DFT results

Compound & Case & Functional & Rh–O distance (bond broken in the reaction) [Å] & Rh-O MBO (bond broken on reaction) & H–N distance (bond broken in the reaction) [Å] & H-N MBO (bond broken on reaction) & d(Rh–N) for the bond formed by the reaction [Å] & Rh-N MBO (bond formed on reaction) \\
\hline
reactant complex of the gas-phase protolysis Rh(acac)(cod) + (CH3)2NNH2 → Rh(CH3N(CH3)NH)(cod) + Hacac & singlet; Hacac: acetylacetone (enol), acac: acetylacetonate, cod: 1,5-cyclooctadiene & ωB97X-D3(BJ) & 2.06 & 0.59 & 1.02 & 0.98 & 2.44 & 0.19 \\